Compound; Space group; System; Method; Remark; Result; experimental value
rhenium oxide trichloride; P21/c, No. 14; -; r2SCAN+rVV10; -; "shear modulus μ 7 GPa; modulus of elasticity 19 GPa"; -
C2Li6O7; Immm, No. 71; -; r2SCAN; -; "density 2.01 g cm⁻³; formation energy ΔEcp relative to the most competing phases 72 meV/atom; cohesive energy 4.92 eV/atom"; -
montroydite (mercury monoxide); -; -; rev-vdW-DF2; -; ΔEf -0.39 eV/atom; formation enthalpy = -91 kJ/mol (red, 298 K)
HfIr2Cu; Fm-3m; -; r2SCAN; -; "density 17.16 g cm⁻³; formation energy ΔEcp relative to the most competing phases 166 meV/atom; cohesive energy 6.65 eV/atom; N(EF) 0.68 per eV per atom"; -
Al3C3Y; P63/mmc, No. 194; -; r2SCAN; -; volume 12.5 Å³ per atom; -
As4Be4CdMg; R3m, No. 160; -; HSE06; -; "computed smallest direct band-gap energy Eg,dir 1.67 eV; density 4.77 g cm⁻³"; -
PdS2Th; Pnma, No. 62; -; r2SCAN; -; volume 21.3 Å³ per atom; -
Cu3O4; Fm-3m, No. 225; -; r2SCAN; -; ΔEf -0.49 eV/atom; -
BNTa3; Pnma, No. 62; -; r2SCAN+rVV10; -; net magnetization 0.00 μB per atom; -
La3NbSb5; P63/mcm, No. 193; -; r2SCAN; -; "density 7.35 g cm⁻³; formation energy ΔEcp relative to the most competing phases 62 meV/atom; cohesive energy 4.51 eV/atom; N(EF) 0.42 per eV per atom"; -
CdI3K; Pnma, No. 62; -; r2SCAN; -; net magnetization 0.00 μB per atom; -
Cu2CdO4; Fd-3m; -; r2SCAN+rVV10; -; volume 11.1 Å³ per atom; -
Ca3As4; P21/c; -; r2SCAN; -; net magnetization 0.00 μB per atom; -
As2HgO6; P-31m, No. 162; -; HSE06; -; ΔEf -1.05 eV/atom; -
As2BeZn2; P-4m2, No. 115; -; r2SCAN; -; "density 5.45 g cm⁻³; formation energy ΔEcp relative to the most competing phases 89 meV/atom; cohesive energy 2.61 eV/atom; N(EF) 0.04 per eV per atom"; -
FeGeHO4; Pm, No. 6; -; r2SCAN+U; -; "maximum local magnetic moment 3.95 Bohr magnetons; Js 0.00 T; energy advantage of parallel spin alignment over the best alternative arrangement -25 meV per magnetic atom"; -
SrZnHf2O6; R3; -; r2SCAN; -; net magnetization 0.00 μB per atom; -
Pb2Rb2Se2Te; C2/c, No. 15; -; r2SCAN+rVV10; -; volume 39.4 Å³ per atom; -
IrNiW; P21/m, No. 11; compare: mixture; RPBE against the same mixture; -; RPBE formation energy with respect to the mixture of competing phases 22 meV/atom; -
LiSe2Y; P3m1, No. 156; start: r²SCAN; GW (G₀W₀@r2SCAN); -; computed E_gap 3.74 eV; -
BCo3FeY; P6/mmm, No. 191; -; r2SCAN; -; net magnetization 0.00 μB per atom; saturation moment per atom = 0.717 μB
B4RuW; Pmmn, No. 59; -; PBE; -; ΔEf -0.34 eV/atom; -
La2AlO3N; I4mm; -; r2SCAN, with polar phonons by Feynman's polaron; -; "large-polaron mass m_pol (electrons) 0.619 mₑ; hole large-polaron effective mass 1.627 mₑ"; -
Cs2N2Pt; Immm, No. 71; -; DD-r2SCANH with spin-orbit coupling; -; bandgap difference (lowest direct − fundamental, DD-r2SCANH) 0.03 eV; -
CdNa2Pb; F-43m, No. 216; -; r2SCAN; -; net magnetization 0.00 μB per atom; -
B2EuF4O2; P1, No. 1; -; r2SCAN; the magnetic order is undecided; "maximum local magnetic moment 6.80 Bohr magnetons; Js 0.80 T; energy advantage of parallel spin alignment over the best alternative arrangement 0.0 meV per magnetic atom"; -
CoFe3; P4/mmm, No. 123; transition: Curie; PBE; -; "energy of the spin-disordered state relative to the magnetically ordered state 256 meV per spin; fraction of the local moment magnitude retained in the spin-disordered state 81 %; pressure change ΔP induced by magnetic disorder -4.2 GPa"; -
trizirconium tetranitride; R-3, No. 148; -; PBE; -; ΔEf -1.31 eV/atom; -
Na2LiSe3; P1; -; HSE06; -; computed E_gap 1.21 eV; -
CsCuSe4; P21, No. 4; -; r2SCAN; -; ΔEf -0.45 eV/atom; -
LiP2Rb2Y; P-4m2, No. 115; -; r2SCANh; -; net magnetization 0.00 μB per atom; -
F6RhSc; R-3, No. 148; -; r2SCAN; -; net magnetization 0.00 μB per atom; -